Simulation summary

| compound | space group | method | result |
|---|---|---|---|
| Cs₂YPuS₄ | P2/m, #10 | HSE06 | calculated energy band gap 1.88 eV |
| YCo₂GeSi | I4mm, #107 | r2SCAN | ε″ (interband, 3 eV) 15; ε″ (interband, 5 eV) 7.8 |
| Sc₂(TeO₃)₃ | P2₁/c, #14 | r2SCAN | theoretical density 4.82 g/cm3 |
| monoclinic BiScO₃ | - | r2SCAN | elastic constant C46 5.3 GPa |
| FeNi₂ | Immm, #71 | r2SCAN | bandwidth of hyperbolic dispersion 0.00 eV; average interband ε₂ between 800 and 2500 nm 24 |
| BiSn4Te3 | I4/mmm | r2SCAN+rVV10 | ρλ along the worst axis 34.2 ×10⁻¹⁶ Ω m² |
| Y₄PtAg₃ | Pmm2, #25 | r2SCAN | number of electrons in occupied 4d states per Y atom 2.1; yttrium 4d band centre (filled states only, Fermi level at zero) -2.04 eV; number of electrons in occupied 5d states per Pt atom 9.0; platinum 5d band centre (filled states only, Fermi level at zero) -3.47 eV; number of electrons in occupied 4d states per Ag atom 9.7; silver 4d band centre (filled states only, Fermi level at zero) -5.50 eV |
| NaEuHgSb | F-43m | r2SCAN+rVV10 | opposite-spin valence band edge below the VBM 0.62 eV; absolute difference between majority- and minority-spin CBM energies 0.24 eV |